rhombohedral CrCo3Si4 (R3) by PET-OMat-S (machine-learned potential) → elastic stiffness constant C44 105.9 GPa
Cd2AsCl (R-3m) by DFT (PBE) → unit cell dimension a 4.143 Å, c-axis length 19.88 Å, mass density 5.651 g/cm3, average nearest-neighbour interatomic distance 2.842 Å
tetragonal AuBS2 (I-42d) by RPBE → hole eff. mass (directional harmonic avg.) 0.669 m0
Li2TaNbO6 (R3), -2.25% biaxial strain in the (11-20) plane, other dimensions held by PET-OMat-S (machine-learned potential) → strain energy E_s 10.83 meV atom⁻¹, mean in-plane stress σ_∥ (positive = tensile) -7.381 GPa
hexagonal ordered Mg0.5Zn0.5O (P-6m2) by PET-OMAD-S (machine-learned potential) → V/N 11.2 A^3/atom
MgSe (P63mc), +2.4% shear strain between [11-20] and [1-100] by DFT (PBE) → average nearest-neighbour interatomic distance 2.590 Å, shortest Mg–neighbor distance in the first coordination shell 2.588 Å, largest Mg–ligand distance in the first coordination shell 2.602 Å
rhombohedral strontium nitride chloride (Sr2NCl) (R-3m), biaxially strained by +2% in the (0001) plane, cell otherwise fixed by CHGNet 0.3.0+D3(BJ) (machine-learned potential) → frequency of the lowest Γ-point optical mode (negative values denote imaginary frequencies) 78.60 cm^-1
Hf3TeSSe4 (Cm) by PET-OMat-S (machine-learned potential) (remark: doubtful: it relaxed to a cell whose proportions differ from the given one's by over 8%) → formation energy from the elements -1.30 eV atom⁻¹
hexagonal PtSTe (P-6m2) by PBE+D3(BJ) → DOS within ~0.2 eV of E_F 0.565 states/eV per atom
211 MAX phase Zr2AlC by DFT-LDA → DOS within ~0.2 eV of E_F 0.352 states/eV per atom
rhombohedral ordered Sc0.75In0.25N (R-3m) by DFT (PBEsol) → calculated band gap E_g 0.58 eV
cubic CoFe (Pm-3m) by DFT (PBEsol) → spin polarization around the Fermi energy -64.67 %, G_VRH 99.07 GPa, Hill Young's modulus E_H 257.9 GPa, elastic stiffness constant C11 292.0 GPa, elastic stiffness constant C12 179.0 GPa, elastic stiffness constant C44 144.3 GPa
TaW2CN2 (Amm2) by DFT-LDA → V/N 10.2 A^3/atom
hexagonal ScNbSb2Cl2 (P-6m2) by DFT (PBE) → DOS within ~0.2 eV of E_F 0.759 states/eV per atom
tetragonal ordered Cs0.5Rb0.5PbI3 (P4/mmm) by HSE06@PBE → calculated band gap E_g 1.61 eV
B1 zirconium(III) nitride, (001) biaxial strain, ε = +1.6% by DFT (PBEsol) → mass density 7.219 g/cm3, average nearest-neighbour interatomic distance 2.263 Å, shortest Zr–neighbor distance in the first coordination shell 2.263 Å, largest Zr–ligand distance in the first coordination shell 2.312 Å, (001) out-of-plane strain -0.565 %; vs experimental value: unstrained ZrN (cubic, Fm-3m): density = 7.3 g/cm³ (293 K)